DFT results

## Fe₂Y [P6₃/mmc, hexagonal]
LAK results
remark: doubtful: it includes the strain energy of another functional's geometry
E_f: 0.26 eV per atom

## Ni₃Co₄Mn [P-4m2, tetragonal]
revTPSS results
magnetic moment: 1.50 μB per atom

## scheelite-type zirconium germanate
PET-MAD-S 1.6 (machine-learned potential) results
arithmetic mean of the Voigt and Reuss shear moduli: 95.99 GPa
Young's modulus (Voigt–Reuss–Hill average): 251.5 GPa
elastic stiffness c11: 407.6 GPa
elastic stiffness c12: 172.9 GPa
elastic stiffness c13: 132.4 GPa
elastic stiffness c33: 317.7 GPa

## KBr [P63/mmc]
GW (G₀W₀@PBEsol) results
calculated direct band gap: 6.968 eV
experiment: KBr (rock salt, Fm-3m): band gap = 7.4 eV (mostly low-temperature values)

## Al₃YN₄ [P3m1, trigonal], cell parameters taken from InAl₃N₄
GW (G₀W₀@PBE) results
calculated band gap: 3.39 eV

## GePb₄C [P3m1, trigonal]
DFT (r2SCAN) results
ρ_calc: 9.190 g cm⁻³
average nearest-neighbor distance: 2.623 Å
lattice constant a: 3.630 Å
cell length c: 14.46 Å
avg. NN distance at the Pb site (4 neighbors): 3.135 Å

## Y₂Ge₂S₅, 2D form
DFT (r2SCAN) results
calculated band gap: 1.26 eV

## Pb₂ZrTiO₆ (PZT 50/50) [Pmm2, orthorhombic]
DFT (r2SCAN) results
remark: doubtful: it includes the strain energy of another functional's geometry
E_f: -2.66 eV per atom